Calculations on diffusion of the interstitial H along the Σ3 (112)[1-10] symmetric tilt grain boundary in CsCl-type NiAl with r2SCAN (remark: not checked against measurements) yield a segregation energy from the same defect in bulk NiAl (negative if bound) of -0.36 eV.
Calculations on diffusion of the Al self-interstitial along the coincidence interface of NiAl(110) with Ru(0001) (8:15 coincidence cell, rotation angle 30°, Ru strained by -0.2% and -2.2%) with r2SCAN (remark: this method missed its lab check; an idealized interface; the defect's lowest form includes an antisite, and might come apart) yield a segregation energy from the same defect in bulk NiAl (negative if bound) of -3.08 eV.